Calculated properties

Crystal & Space group & Theory & Volume [Å³ per atom] \\
\hline
In$_{4}$Sb$_{3}$Se & Pmm2 & PBEsol & 27.0 \\